DFT results

Task: estimate the DFT (r2SCAN) result for LaZrSbO6 (space group P312) (at 600 K).
Answer: frequency below which phonons contribute 50% of κ_L 62 cm-1 and frequency below which phonons contribute 90% of κ_L 248 cm-1

Q: What does r²SCAN + SOC give for holes in cubic perovskite RbPbCl3 (space group Pm-3m)?
A: The largest ratio of power factor to scattering time at 900 K with a thermopower of at least 100 μV/K in magnitude is 8.3 ×10¹⁰ W/(m K² s).